PBEsol+SOC run on SrNiTeO6 (space group No. 149), neutral oxygen-site vacancy, calculated in a cell of 27 atoms finished: M_tot per cell = 1.997 Bohr magnetons, largest atomic spin magnetic moment = 0.711 Bohr magnetons, magnitude of the largest atomic orbital magnetic moment = 0.069 Bohr magnetons
DFT (r2SCAN) run on Mn2Pd3Ag4Au2 (space group No. 12) finished: electronic density of states near the Fermi level (within about 0.4 eV) = 0.334 states/eV per atom, near-E_F spin polarization = -17.73 %, largest atomic spin magnetic moment = 4.379 Bohr magnetons, Mn2Pd3Au6–Mn2Pd3Ag6 mixing energy (C2/m endmembers as reference) = -25.25 meV/atom
DFT (PBEsol) run on YInSe3 (space group No. 161) (remark: doubtful) finished: static relative permittivity = 22
WC run on HfSnGeSiO8 (space group Imm2) finished: electron effective mass m* = 0.29 m0